Computed values

Formula & Symmetry & Case & Functional & Remark & Result & experiment \\
\hline
Ag1 Au1 O4 Sc2 & P2/m & - & r2SCAN+rVV10 & - & K$_{0}$ 147 GPa & - \\
X1-La$_{2}$SiO$_{5}$ & - & - & r²SCAN & without LO-TO splitting & highest Γ-point phonon frequency 995 1/cm & - \\
C1 O2 Ti6 & P$\bar{3}$1m & - & r²SCAN & - & elongation of the Wulff shape 1.02; flatness of the Wulff construction 1; surface area fraction of the dominant form on the equilibrium crystal shape 32 %; weighted surface energy of the Wulff shape 2.03 J/m2; ΔE$_{f}$ (5 nm particle) -1.343 eV atom⁻¹; equilibrium morphology sphericity 0.96 & - \\
Hf3Zr2Si4 & P41212 & - & r²SCAN & - & volumetric mass density 8.53 g/cm³; decomposition energy (negative if stable) -14 meV per atom; cohesive energy 6.38 eV atom⁻¹; electronic density of states at the Fermi level N(E$_{F}$) 0.53 per eV per atom & - \\
La4 Li1 Tl3 & Im$\bar{3}$m & - & r²SCAN & - & maximum on-site magnetic moment 0.21 μ_B; volume magnetization μ$_{0M}$ 0.08 T; absolute value of the spin polarization at E$_{F}$ 31 %; min(E$_{non}$-FM) − E$_{FM}$ 17 meV per magnetic atom & - \\
Ge1 Na2 P2 Sn1 & Pmn2$_{1}$ & - & HSE06 & - & calculated minimum direct energy gap 1.00 eV & - \\
wurtzite AlN & P6$_{3}$mc & - & r²SCAN & - & volumetric mass density 3.27 g/cm³; decomposition energy (negative if stable) -1623 meV per atom; cohesive energy 5.82 eV atom⁻¹ & density = 3.26 g/cm³ (2H), cohesive energy = 5.76 eV per atom (heats of formation) \\
Cu3 Mg16 O19 & P1 & - & r2SCAN+U & - & volumetric mass density 4.14 g/cm³; decomposition energy (negative if stable) 30 meV per atom & - \\
WCrNi2P4 & Pmmn & - & r²SCAN & - & calculated bandgap energy 0.0 eV & - \\
Ir2 O6 Y1 & P$\bar{3}$1m & - & r²SCAN & - & ΔH$_{f}$ -1.7 eV atom⁻¹ & - \\
N10 Pb2 S3 Sc14 & P$\bar{6}$m2 & - & r²SCAN & - & weighted surface energy of the Wulff shape 0.67 J/m2; surface area fraction of the dominant form on the equilibrium crystal shape 68 %; flatness of the Wulff construction 3.95; elongation of the Wulff shape 1; equilibrium morphology sphericity 0.65; ΔE$_{f}$ (5 nm particle) -1.835 eV atom⁻¹ & - \\
SrPb2NdGaTi3O12 & P21 & Al on Ti's site & r2SCAN, against HSE06's band edges & 4f levels left out & distance of the deepest charge transition level from the closer band edge 0.54 eV; dopant acceptor ionization energy E$_{A}$ − E$_{V}$ 0.54 eV & - \\
Ca5 Ge10 La4 & Amm2 & - & r²SCAN & - & ΔH$_{f}$ -0.8 eV atom⁻¹ & - \\
Mg4CdS5 & P63/mmc & - & HSE06 & - & calculated bandgap energy 3.5 eV & - \\
Cu2 Mg12 Zn7(0001) surface & P$\bar{3}$ & - & r²SCAN & - & work function 4.0 eV & - \\
MnAuHg & I4mm & - & r²SCAN & - & energy gain of the most stable spin configuration, collinear or otherwise, over ferromagnetic alignment 0.0 meV per magnetic atom & - \\
Be4PTe2I & I-42m & - & r2SCAN+rVV10 & - & mean atomic volume 21 Å3/atom & - \\
Mg1 Rb2 Se2 Si1 Te2 & P2$_{1}$2$_{1}$2 & - & r2SCAN+rVV10 & - & mean atomic volume 31 Å3/atom & - \\
Cu1 Er3 Pd1(11$\bar{2}$0) surface & R3 & - & r²SCAN & - & surface formation energy 1.2 J/m2 & - \\
Li2SiTeSe2 & Cmc21 & - & HSE06 & - & calculated bandgap energy 2.8 eV & - \\
Al4 La4 Li10 O20 Si1 Sr1 & Cm & - & PBE0 & - & calculated bandgap energy 7.3 eV & - \\
Hg1 Se26 Sn13 & P$\bar{1}$ & - & r2SCAN+rVV10 & - & modulus of rigidity 14 GPa; elastic modulus (E) 37 GPa & - \\
Al3 Co4 Si1 & P4/mmm & - & r²SCAN & - & ΔH$_{f}$ -0.5 eV atom⁻¹ & - \\
Na2LiBa4AgTe4F4 & P-4m2 & (001) surface & r2SCAN+rVV10 & - & surface formation energy 0.5 J/m2 & - \\